| Formula | Symmetry | Case | Method | Computed energy band gap [eV] |
|---|---|---|---|---|
| LiZnPO4 | Pna21 | start: r²SCAN | GW (G0W0@r2SCAN) | 7.8 |